Simulation summary

alpha-quartz SiO₂ (P3₂21), V_O–F_O, charge +1, atom: O with 2 Si at 1.60 to 1.65 Å, 2.4 Å from the defect / r2SCAN / O Bader charge q (ground state) -1.60 e / shift in the QTAIM atomic charge of O from its value in the defect-free crystal 0.02 e
bare α-Al2O3(0001), O atom (in C2F3O2; bonded to C; accepting an H bond from O) of reacted CF3COOH (split into C2F3O2 (on Al) and H (on O)), coverage 0.73 per nm² / r2SCAN on r2SCAN+rVV10 geometries (remark: other products may be lower) / ground-state QTAIM charge of O -1.19 e
beta-Ga₂O₃ (C2/m), Oᵢ–Ge_Ga, charge -1, on the Ga site with 4 O at 1.84 to 1.87 Å / r2SCAN / q_Bader(O) for one atom 0.9 Å from the defect center -1.31 e / q_Bader(O) for one atom 1.9 Å from the defect center -1.30 e / 2-atom average of the O net atomic charge (Bader) at 2.0 Å from the defect center -1.31 e / q_Bader(Ga) for one atom 2.2 Å from the defect center 1.95 e / q_Bader(Ga) for one atom 2.3 Å from the defect center 1.98 e / q_Bader(O) for one atom 2.8 Å from the defect center -1.29 e
HfZrO₄ (Pc), point defect Hᵢ, polar orthorhombic phase, Hf and Zr in alternate (001) planes, charge +1, atom: O with 1 H at 0.98 Å, 2 Hf at 2.16 to 2.26 Å and 1 Zr at 2.35 Å, 1.0 Å from the defect / r2SCAN / O Bader charge q (ground state) -1.36 e / shift in the QTAIM atomic charge of O from its value in the defect-free crystal -0.04 e
bixbyite In₂O₃, vanadium substituting for In, charge +2, on the In site with 6 O at 2.13 to 2.23 Å / r2SCAN / 4-atom average of the O net atomic charge (Bader) at 1.8 Å from the defect center -1.14 e / 2-atom average of the O net atomic charge (Bader) at 2.3 Å from the defect center -1.25 e / 4-atom average of the In net atomic charge (Bader) at 3.4 Å from the defect center 1.93 e / 2-atom average of the In net atomic charge (Bader) at 3.5 Å from the defect center 1.93 e / 5-atom average of the In net atomic charge (Bader) at 3.8 Å from the defect center 1.93 e
monoclinic HfO₂, Hᵢ–Fᵢ, charge 0 / r2SCAN / q_Bader(O) for one atom 0.7 Å from the defect center -1.34 e / q_Bader(Hf) for one atom 1.9 Å from the defect center 2.68 e / q_Bader(Hf) for one atom 2.0 Å from the defect center 2.67 e / q_Bader(O) for one atom 2.3 Å from the defect center -1.35 e / q_Bader(Hf) for one atom 2.4 Å from the defect center 2.63 e / net Bader charge of one oxygen atom located 2.9 Å from the center of the defect, for the lower-valued of 2 kinds of site there -1.35 e
silicon (111) surface with one OH bonded to every outermost atom, surface O atom (bonded to Si, and to Si of the adsorbate; level with the adsorbate-free surface's top heavy atom) beside the adsorbed product of the step O-H* + SiMe3(NMe2) → O-SiMe3* + HNMe2, coverage 0.87 per nm² / r2SCAN on r2SCAN+rVV10 geometries (remark: an idealized termination; the product may have lower forms) / ground-state QTAIM charge of O -1.65 e / net Bader charge of the core-ionized oxygen atom, core-hole charge included -0.95 e
hydroxyl-covered anatase TiO₂(001) with a terminal OH density of 4.7 × 10¹⁴ cm⁻², surface O atom (bonded to Mo of the adsorbate; 3.0 Å above the adsorbate-free surface's top heavy atom) beside reacted MoF6 (split into F5MoO (with O from the slab, on Ti) and F (on Ti)), coverage 0.78 per nm² / r2SCAN on r2SCAN+rVV10 geometries (remark: the real surface's full reconstruction is left out; other products may be lower) / ground-state QTAIM charge of O -0.67 e
Cu(111) (clean surface), O atom (in CO; bonded to C) of reacted Fe(CO)5 (split into C4FeO4 (on Cu) and CO (on Cu)), coverage 1.14 per nm² / r2SCAN on r2SCAN+rVV10 geometries (remark: other products may be lower) / ground-state QTAIM charge of O -1.06 e / net Bader charge of the core-ionized oxygen atom, core-hole charge included -0.72 e / gain in QTAIM electron population of the adsorbate due to the core hole (exaggerates the charge transfer) 1.01
amorphous InGaZnO4 with 6.9 OH per nm², surface O atom (bonded to Zn and Ga, and to O of the adsorbate; 0.5 Å below the adsorbate-free surface's top heavy atom) beside adsorbed atomic O, coverage 0.86 per nm² / r2SCAN on r2SCAN+rVV10 geometries (remark: one small patch, and a learned potential made the glass; the surface is metastable, as it has a lower form; a bond of the surface opens) / ground-state QTAIM charge of O -0.71 e / net Bader charge of the core-ionized oxygen atom, core-hole charge included -0.42 e
monoclinic ZrO₂, F_O–Al_Zr, charge 0, on the O site with 3 Zr at 2.05 to 2.16 Å / r2SCAN / q_Bader(O) for one atom 2.0 Å from the defect center -1.38 e / q_Bader(O) for one atom 2.1 Å from the defect center -1.40 e / q_Bader(O) for one atom 2.3 Å from the defect center -1.44 e / net Bader charge of one oxygen atom located 2.5 Å from the center of the defect, for the lower-valued of 2 kinds of site there -1.44 e / q_Bader(O) for one atom 2.5 Å from the defect center (higher of 2 distinct values at this distance) -1.30 e / q_Bader(Zr) for one atom 3.0 Å from the defect center 2.66 e
Mo(110) (clean surface), O atom (bonded to 3 Mo of the surface) of reacted N2O (split into N2 (on Mo) and O (on Mo)), coverage 0.89 per nm² / r2SCAN on r2SCAN+rVV10 geometries (remark: other products may be lower) / ground-state QTAIM charge of O -1.09 e / net Bader charge of the core-ionized oxygen atom, core-hole charge included -0.76 e / gain in QTAIM electron population of the adsorbate due to the core hole (exaggerates the charge transfer) 0.68
rhombohedral LaAlO₃ (R3̄c), point defect V_O, charge +2, atom: O with 2 Al at 1.77 to 1.89 Å and 4 La at 2.58 to 2.87 Å, 3.8 Å from the defect / r2SCAN / O Bader charge q (ground state) -1.58 e / shift in the QTAIM atomic charge of O from its value in the defect-free crystal -0.03 e
amorphous Al₂O₃ sandwiched between TiN(001) electrodes with 5.2 additional O atoms/nm², added O atom (bonded to 5 Ti at 2.06 to 2.25 Å; in the electrode's outer plane) at O on N's site (in the electrode's outer plane) in a stack / r2SCAN (remark: one small model of the interface; the stack has a lower, rebuilt form) / ground-state QTAIM charge of O -1.38 e
GaAs (F4̄3m), As-site O at the (111) ESF, charge +1 / r2SCAN (VASP) / Q_Bader(O), site nearest the fault plane -1.2 e / minimum O–Ga separation for the site nearest the fault plane 2.022 Å / O off-site displacement (site nearest the fault plane) 0.49 Å / QTAIM charge of O at a site remote from the fault -1.2 e / minimum O–Ga distance far from the fault plane 2.021 Å / distance of the O atom from its ideal site in the bulk-like region far from the fault 0.48 Å
beta-Si3N4 (P63/m), O on N's site next to interstitial O, charge -1, on the N site with 3 Si at 1.73 Å, atom: O with 2 Si at 1.61 to 1.93 Å, part of the defect / r2SCAN / O Bader charge q (ground state) -1.62 e
wurtzite ZnO, point defect Ta_Zn, charge +3 / r2SCAN / 4-atom average of the O net atomic charge (Bader) at 1.9 Å from the defect center -1.23 e / q_Bader(O) for one atom 2.2 Å from the defect center -1.31 e / q_Bader(Zn) for one atom 3.1 Å from the defect center 1.28 e / 2-atom average of the Zn net atomic charge (Bader) at 3.2 Å from the defect center 1.28 e / 6-atom average of the Zn net atomic charge (Bader) at 3.4 Å from the defect center 1.28 e / q_Bader(Zn) for one atom 3.5 Å from the defect center 1.29 e